Compound	Space group	Case	Theory	ΔE_f [eV]
bixbyite Dy2O3	-	V_{O}^× defect, O-rich	r2SCAN	7.09
CrB-type YSi	-	V_{Si}^× defect, Si-rich	r2SCAN	2.66
TiSn7O16	Immm	V_{Sn}^× defect, site 4i at 0 0 0.25, Sn-rich	r2SCAN	11.49
Fe5SiB2	I4/mcm	neutral Fe vacancy, site 16l at 0.17 0.67 0.14, Fe-rich	r2SCAN	1.68